At the r²SCAN level, cubic HfP (space group Fm$\bar{3}$m) shows a formation energy of -1.36 eV per atom.

According to r²SCAN, orthorhombic CsLa$_{2}$CuTeSe$_{3}$ (space group Cmcm) has a formation energy of -1.76 eV per atom.

At the r²SCAN level, tetragonal W$_{2}$B (space group I4/m) shows a formation energy of -0.27 eV per atom. When W2B (I4/mcm) is measured, the formation enthalpy is -87 kJ/mol (single crystal).

According to r²SCAN, MgIn2Te4 (space group I-4) has a formation energy of -0.64 eV per atom.